CaCo2P2 in I4/mmm was studied in r2SCAN meta-GGA, where its vibrational Helmholtz free energy at 50 K equals 47 meV/atom, its vibrational Helmholtz free energy at 100 K equals 45 meV/atom, its vibrational Helmholtz free energy at 200 K equals 35 meV/atom, its vibrational Helmholtz free energy at 298 K equals 15 meV/atom, its vibrational Helmholtz free energy at 600 K equals -87 meV/atom and its vibrational Helmholtz free energy at 1000 K equals -279 meV/atom. orthorhombic BaCu3InS4 (barium copper indium sulfide) in #40 was studied in r2SCAN meta-GGA, where its Raman shift Δν̃ of the most intense peak equals 304 1/cm, its area percentage of the strongest Raman peak equals 38, its scattering efficiency of the strongest Raman line equals 3500 ×10⁻⁹ per cm per sr, its total Raman scattering efficiency equals 9200 ×10⁻⁹ per cm per sr and its average high-frequency dielectric constant ε_∞ equals 7.15. Within r2SCAN meta-GGA, triclinic La5Y11O24 (lanthanum yttrium oxide) in #1 is found to have a static dielectric constant κ of 14.4. orthorhombic CaTm2S4 (calcium thulium sulfide) in #62 (evaluated at temperature T = 300 K) was studied in r2SCAN meta-GGA, where its 100 × F_cubic/F_harmonic at classical thermal displacements equals 18, its percentage of the inverse lifetime of heat-carrying phonons due to four-phonon collisions equals 4 and its tunnelling contribution as a percentage of thermal conductivity equals 5. trigonal RhSF in #156 was studied in r2SCAN and r2SCAN+rVV10 (remark: signs depend on the cell's orientation), where its ionic Pockels tensor component r22^ion equals -1.58 pm/V, its ionic Pockels tensor component r51^ion equals -1.04 pm/V, its ionic Pockels tensor component r13^ion equals -1.18 pm/V and its ionic Pockels tensor component r33^ion equals -2.98 pm/V. Within r2SCAN and r2SCAN+rVV10, monoclinic AgAlP2S6 in #5 is found to have a highest polar longitudinal optical phonon frequency of 584 1/cm. Within r2SCAN meta-GGA, tetragonal GeO2 in #122 (evaluated at temperature T = 600 K) is found to have a phonon thermal conductivity of 3.9 W/(m·K), an isotopically pure lattice thermal conductivity of 4.0 W/(m·K), a κ_L at 100 nm grain size of 3.4 W/(m·K), a lattice thermal diffusivity (D_lat) of 1.7 mm²/s, an isochoric heat capacity per unit volume of 2.30 MJ/(m³ K) and a mode-heat-capacity-weighted average anharmonic linewidth as a percentage of frequency of 4.3. Within r2SCAN+U, tetragonal NiAl2O4 (nickel aluminum oxide) in #91 (evaluated at temperature T = 600 K) is found to have a cutoff frequency for 50% of the phonon heat transport of 93 1/cm and a cutoff frequency for 90% of the phonon heat transport of 173 1/cm. triclinic La3Mo2O10 (lanthanum molybdenum oxide) in #1 was studied in HSE06 hybrid DFT, where its clamped-ion dielectric permittivity ε(∞) equals 4.40, its refractive index (RI) equals 2.10, its birefringence Δn equals 0.109, its reflectance R (hν < E_g) equals 0.126 and its electronic polarizability equals 27.3 Å³ per formula unit. Within HSE06 + spin-orbit coupling, negative charge carriers (e⁻) in orthorhombic Na2AuAs (sodium gold arsenide) in #63 is found to have a S at carrier concentration 1e+18 cm⁻³ and T = 300 K of -390 uV/K, a S at carrier concentration 1e+19 cm⁻³ and T = 300 K of -202 uV/K and a S at carrier concentration 1e+20 cm⁻³ and T = 300 K of -66 uV/K. Mg2FeSbO6 in R3 (at 300 K) was studied in r2SCAN+U, where its cutoff frequency for 50% of the phonon heat transport equals 81 1/cm and its cutoff frequency for 90% of the phonon heat transport equals 161 1/cm. Within r2SCAN meta-GGA, Pr2SiO4(CN2) in P-1 (remark: without LO-TO splitting) is found to have a maximum zone-center phonon frequency (no LO-TO splitting) of 2056 1/cm. Within r2SCAN meta-GGA, trigonal W2MoS6 (tungsten molybdenum sulfide) in #156 is found to have a NLO coefficient d_powder of 0.75 pm/V, a maximum SHG coefficient d for parallel pump and harmonic polarizations of 0.97 pm/V and a nonlinear optical Miller delta δ_M of 0.001 pm/V. RbLi6(BO3)2F in Pnma was studied in r2SCAN meta-GGA, where its u_rms(Rb) along a at 298 K equals 0.139 Å, its r.m.s. amplitude of vibration of rubidium parallel to the b axis at 298 K equals 0.134 Å, its square root of the c-axis mean-square displacement (MSD) of Rb at 298 K equals 0.164 Å, its u_rms(Li) along a at 298 K equals 0.110 Å, its r.m.s. amplitude of vibration of lithium parallel to the b axis at 298 K equals 0.121 Å and its square root of the c-axis mean-square displacement (MSD) of Li at 298 K equals 0.106 Å. Within r2SCAN + spin-orbit coupling, negative charge carriers (e⁻) in EuGe2-type CaSi2 in #164 (remark: The undoped crystal's own electrons and holes change the coefficient by 10 μV/K or more up to 10²¹ per cm³ at 300 K, up to 10²¹ at 600 K and up to 10²¹ at 900 K, and the second set's often at heavier doping and lower temperature too. Those values hang on the overlap, and on giving electrons and holes the same relaxation time. r2SCAN can close a real gap) is found to have a S at carrier concentration 1e+18 cm⁻³ and T = 600 K of -22 uV/K, a S at carrier concentration 1e+19 cm⁻³ and T = 600 K of -22 uV/K, a S at carrier concentration 1e+20 cm⁻³ and T = 600 K of -22 uV/K and a S at carrier concentration 1e+21 cm⁻³ and T = 600 K of -23 uV/K. Within r2SCAN meta-GGA, monoclinic Pb2WO5 (lead tungsten oxide) in #12 is found to have a static dielectric constant κ of 18.0. In the lab, Pb2WO5 (phase not stated) shows a static permittivity of 16.4 (ceramic, microwave frequency). monoclinic ScSe2 (scandium selenide) in #12 (evaluated at temperature T = 600 K) was studied in r2SCAN meta-GGA, where its phonon thermal conductivity equals 2.7 W/(m·K), its isotopically pure lattice thermal conductivity equals 2.8 W/(m·K), its κ_L at 100 nm grain size equals 2.2 W/(m·K), its lattice thermal diffusivity (D_lat) equals 1.6 mm²/s, its isochoric heat capacity per unit volume equals 1.67 MJ/(m³ K) and its mode-heat-capacity-weighted average anharmonic linewidth as a percentage of frequency equals 3.7. Li16Nb2ON8 in R-3 (at 600 K) was studied in r2SCAN meta-GGA, where its phonon thermal conductivity equals 3.0 W/(m·K), its isotopically pure lattice thermal conductivity equals 3.0 W/(m·K), its κ_L at 100 nm grain size equals 2.8 W/(m·K), its lattice thermal diffusivity (D_lat) equals 0.77 mm²/s, its isochoric heat capacity per unit volume equals 3.94 MJ/(m³ K) and its mode-heat-capacity-weighted average anharmonic linewidth as a percentage of frequency equals 7.6. monoclinic LiCaMgSiN3 in #12 (evaluated at temperature T = 600 K) was studied in r2SCAN meta-GGA, where its cutoff frequency for 50% of the phonon heat transport equals 107 1/cm and its cutoff frequency for 90% of the phonon heat transport equals 440 1/cm. tetragonal Fe5SiB2 in #140 (evaluated at temperature T = 300 K) was studied in r2SCAN meta-GGA, where its 100 × F_cubic/F_harmonic at classical thermal displacements equals 14, its percentage of the inverse lifetime of heat-carrying phonons due to four-phonon collisions equals 5 and its tunnelling contribution as a percentage of thermal conductivity equals 2. Within r2SCAN meta-GGA, orthorhombic Ba2BN2F in #62 is found to have a V/N of 19.5 Å^3/atom. orthorhombic Cs2Ag2ZrTe4 (cesium silver zirconium telluride) in #21 was studied in r2SCAN and r2SCAN+rVV10, where its static dielectric constant κ equals 8.2. monoclinic Ba2Mg2As3 (barium magnesium arsenide) in #12 was studied in r2SCAN + spin-orbit coupling (remark: The undoped crystal's own electrons and holes change the coefficient by 10 μV/K or more up to 10¹⁸ per cm³ at 600 K and up to 10¹⁹ at 900 K, and the second set's often at heavier doping and lower temperature too. Those values hang on the gap, and on giving electrons and holes the same relaxation time. r2SCAN usually makes a gap too narrow. HSE06 gives these bands a gap of 0.89 eV), where its undoped electrical conductivity over relaxation time at 300 K equals 3.6e-05 ×10¹⁸ per Ω m s, its undoped electrical conductivity over relaxation time at 600 K equals 0.026 ×10¹⁸ per Ω m s and its undoped electrical conductivity over relaxation time at 900 K equals 0.26 ×10¹⁸ per Ω m s. monoclinic La2Hf2O7 (lanthanum hafnium oxide) in #4 was studied in r2SCAN meta-GGA, where its E_coh with spin-orbit coupling equals 7.41 eV atom⁻¹. cubic intermetallic TaPtGa in #216 was studied in r2SCAN meta-GGA, where its clamped-ion dielectric permittivity ε(∞) equals 18.4, its ionic dielectric constant equals 5.41, its refractive index (RI) equals 4.29, its birefringence Δn equals 0.000, its reflectance R (hν < E_g) equals 0.387 and its electronic polarizability equals 11.1 Å³ per formula unit. Within HSE06 hybrid DFT, orthorhombic Nd2CuO4 (neodymium copper oxide) in #64 is found to have a clamped-ion dielectric permittivity ε(∞) of 4.70, a refractive index (RI) of 2.17, a birefringence Δn of 0.055, a reflectance R (hν < E_g) of 0.136 and an electronic polarizability of 12.1 Å³ per formula unit. orthorhombic NaCuTiS3 (sodium copper titanium sulfide) in #62 was studied in r2SCAN + spin-orbit coupling (remark: The undoped crystal's own electrons and holes change the coefficient by 10 μV/K or more up to 10¹⁸ per cm³ at 300 K, up to 10²⁰ at 600 K and up to 10²⁰ at 900 K, and the second set's often at heavier doping and lower temperature too. Those values hang on the gap, and on giving electrons and holes the same relaxation time. r2SCAN usually makes a gap too narrow. HSE06 gives these bands a gap of 0.96 eV), where its ratio of c-axis electrical conductivity to relaxation time at 300 K without doping equals 0.0095 ×10¹⁸ per Ω m s, its ratio of c-axis electrical conductivity to relaxation time at 600 K without doping equals 0.31 ×10¹⁸ per Ω m s and its ratio of c-axis electrical conductivity to relaxation time at 900 K without doping equals 1.0 ×10¹⁸ per Ω m s. Within r2SCAN + spin-orbit coupling, negative charge carriers (e⁻) in tetragonal Hg4TeSeS2 in #121 (remark: The undoped crystal's own electrons and holes change the coefficient by 10 μV/K or more up to 10¹⁸ per cm³ at 300 K, up to 10¹⁹ at 600 K and up to 10¹⁹ at 900 K, and the second set's often at heavier doping and lower temperature too. Those values hang on the gap, and on giving electrons and holes the same relaxation time. r2SCAN usually makes a gap too narrow) is found to have a max. power factor/τ (T = 300 K) of 1.1 ×10¹⁰ W/(m K² s), a max. power factor/τ (T = 600 K) of 2.8 ×10¹⁰ W/(m K² s) and a max. power factor/τ (T = 900 K) of 5.4 ×10¹⁰ W/(m K² s). InSbSe4 in P2/m was studied in r2SCAN+rVV10, where its V/N equals 26.0 Å^3/atom. tetragonal Al2SiTe in #122 was studied in r2SCAN+rVV10, where its percentage change in lattice constant a for a volume change of 1% equals 0.35 and its percent change in lattice parameter c per 1% change in volume equals 0.31. hexagonal Na3Sr3GaAs4 (sodium strontium gallium arsenide) in #186 was studied in r2SCAN+rVV10, where its distance to the convex hull equals 0.0 meV/atom, its cohesive energy per atom equals 3.24 eV atom⁻¹ and its ρ equals 3.91 g/cm^3. Within r2SCAN meta-GGA, monoclinic CuGaTeSe in #9 is found to have a phonon-induced slope of E_g(T) at 300 K without thermal expansion of -0.12 meV/K, a zero-point vibrational correction to the bandgap without lattice expansion of -20 meV and a vibrational correction to the static bandgap at 300 K without lattice expansion of -46 meV.